Simulation summary

DSH predicts that C4H5N3O5 (space group P-1, triclinic) (-2.4% biaxial strain in the (001) plane) has a calculated band gap of 5.34 eV.